Calculated properties

Crystal & Symmetry & Case & Method & Remark & Result \\
\hline
Y$_6$MoO$_{12}$ & R-3 & - & MACE-MPA-0 (machine-learned potential) & without LO-TO splitting & highest Γ-point phonon frequency 727 cm-1 \\
InS & Fm-3m & cell parameters taken from InSe & DFT (PBE) & - & mean nearest-neighbor separation 2.962 angstrom; mean S-site bond distance (CN = 6) 2.962 angstrom \\
RbTlTe$_2$ & P6$_3$/mmc & cell parameters taken from RbBiTe$_2$ & DFT (PBEsol) & - & calculated band gap E$_g$ 0.00 eV \\
TiSiN$_2$O & Cc & - & SevenNet-0+D3(BJ) (machine-learned potential) & - & lowest zone-centre optic mode frequency (negative when imaginary) 136.2 cm-1 \\